First-principles data

Calculations on the (11-20) surface of Ba2Pd6CuP (R-3m) (10.2 Å film) with r²SCAN yield a work function of 3.6 eV.
Calculations on the (100) surface of Pd2AsTe (P21/c) (8.1 Å film) with r2SCAN+D3(BJ) yield a work function of 4.8 eV.
With r²SCAN, we obtain for a (110) slab of silver tin antimonide AgSnSb (F-43m) (film 9.5 angstroms in thickness) a work function of 4.6 eV.
With GGA-PBEsol, we obtain for a (10-10) slab of Y-Pd-Zn compound Y3Pd2Zn (P-3m1) (film 12.8 angstroms in thickness) a work function of 3.3 eV.
Calculations on a (100) slab of Y-Au compound YAu (Cmcm) (film 9.2 angstroms in thickness) with r2SCAN+SOC yield a work function of 3.2 eV.
With r²SCAN, we obtain for a (10-10) slab of Sc-Ru-Cu-Ga compound Sc4RuCu2Ga (R-3m) (film 5.3 angstroms in thickness) a work function of 3.4 eV.
With r²SCAN, we obtain for a gadolinium chromate(V) zircon(110) slab (film 7.6 angstroms in thickness) a work function of 5.1 eV.
Calculations on a (010) slab of uranium iron silicide UFeSi (Pnma) (film 3.8 angstroms in thickness) with SOGGA yield a work function of 4.3 eV.
With r2SCAN+rVV10, we obtain for a (010) slab of Ni-Cu-Al compound Ni2CuAl4 (Amm2) (film 4.1 angstroms in thickness) a work function of 4.3 eV.
Calculations on a (11-20) slab of copper titanium germanide CuTiGe (P63mc) (film 4.1 angstroms in thickness) with WC yield a work function of 4.2 eV.
With optB88-vdW, we obtain for a (100) slab of Zr-Ir-Ga compound Zr4IrGa (I422) (film 16.5 angstroms in thickness) a work function of 3.6 eV.
Calculations on a (100) film of Ti2C (about 10 Å thick, with Ta for the outermost Ti) with r²SCAN yield a work function of 3.5 eV.
With vdW-DF-C09, we obtain for a copper disulfide(10-10) slab (R-3m) (film 8.4 angstroms in thickness) (remark: doubtful: the cells may differ in a second way, such as a distortion that only some of them made, so their differences needn't come from the stated change) a work function of 5.3 eV.
With optB86b-vdW, we obtain for a (10-10) slab of V-Cu compound VCu2 (P6/mmm) (film 10.7 angstroms in thickness) a work function of 5.2 eV.
With GGA-PBEsol, we obtain for a manganese tetraboride(010) slab (Pnnm) (film 10.7 angstroms in thickness) a work function of 5.9 eV.
With optB86b-vdW, we obtain for the (100) surface of MgLaIrGe2 (I-4m2) (12.5 Å film) a work function of 3.8 eV.